Q: What does r2SCAN+rVV10 give for C6H12O14P2Zn (space group P-1)?
A: The average QTAIM charge of Zn is 1.50 e, the average QTAIM charge of H is 0.48 e, the average QTAIM charge of C is 0.72 e, the average QTAIM charge of P is 3.87 e and the average QTAIM charge of O is -1.38 e.

Task: estimate the r2SCAN+rVV10 result for C7H8N2OS2 (space group P-1).
Answer: average QTAIM charge of C 0.22 e, average QTAIM charge of H 0.13 e, average QTAIM charge of O -1.15 e, average QTAIM charge of N -0.82 e and average QTAIM charge of S 0.10 e

Q: What does r2SCAN+rVV10 give for C13H9BrN4 (space group #9)?
A: The average QTAIM charge of C is 0.09 e, the average QTAIM charge of H is 0.08 e, the average QTAIM charge of N is -0.45 e and the average QTAIM charge of Br is -0.09 e.

Task: estimate the r2SCAN+rVV10 result for C15H18O4 (space group #4).
Answer: average QTAIM charge of C 0.22 e, average QTAIM charge of H 0.08 e and average QTAIM charge of O -1.18 e

Q: What does r2SCAN give for HfCd (space group #129)?
A: The average QTAIM charge of Hf is 0.47 e and the average QTAIM charge of Cd is -0.40 e.

Q: What does r2SCAN+U give for Tl3UI7 (space group #1)?
A: The average QTAIM charge of Tl is 0.64 e, the average QTAIM charge of U is 2.05 e and the average QTAIM charge of I is -0.57 e.

Task: estimate the r2SCAN result for LiLa4CuO8 (space group #65).
Answer: average QTAIM charge of Li 0.89 e, average QTAIM charge of La 2.11 e, average QTAIM charge of Cu 1.27 e and average QTAIM charge of O -1.33 e

Task: estimate the r2SCAN result for MgHfO3 (magnesium hafnate) (space group #161).
Answer: average QTAIM charge of Mg 1.76 e, average QTAIM charge of Hf 2.71 e and average QTAIM charge of O -1.49 e

Q: What does r2SCAN give for Ba5Sr4In4 (space group I4/m)?
A: The average QTAIM charge of Ba is 0.91 e, the average QTAIM charge of Sr is 1.12 e and the average QTAIM charge of In is -2.21 e.

Task: estimate the r2SCAN+rVV10 result for Na3LaHo2Te6 (space group C2/m).
Answer: average QTAIM charge of Na 0.86 e, average QTAIM charge of La 1.74 e, average QTAIM charge of Ho 1.80 e and average QTAIM charge of Te -1.32 e

Task: estimate the r2SCAN+rVV10 result for Ba4CaLa3Te8 (space group R-3m).
Answer: average QTAIM charge of Ba 1.31 e, average QTAIM charge of Ca 1.47 e, average QTAIM charge of La 1.62 e and average QTAIM charge of Te -1.44 e

Q: What does r2SCAN+rVV10 give for Cs3GdO3 (space group #12)?
A: The average QTAIM charge of Cs is 0.78 e, the average QTAIM charge of Gd is 1.91 e and the average QTAIM charge of O is -1.42 e.

Q: What does r2SCAN+rVV10 give for Na8Bi2Te (space group #71)?
A: The average QTAIM charge of Na is 0.78 e, the average QTAIM charge of Bi is -2.27 e and the average QTAIM charge of Te is -1.74 e.

Q: What does r2SCAN give for LaAuOSe (space group #67)?
A: The average QTAIM charge of La is 2.06 e, the average QTAIM charge of Au is 0.01 e, the average QTAIM charge of O is -1.35 e and the average QTAIM charge of Se is -0.72 e.

Task: estimate the r2SCAN result for Sc3MgPd4 (space group #166).
Answer: average QTAIM charge of Sc 1.61 e, average QTAIM charge of Mg 1.56 e and average QTAIM charge of Pd -1.59 e

Task: estimate the r2SCAN+rVV10 result for Cs2AcScTe4 (space group #10).
Answer: average QTAIM charge of Cs 0.76 e, average QTAIM charge of Sc 1.74 e, average QTAIM charge of Ac 1.89 e and average QTAIM charge of Te -1.29 e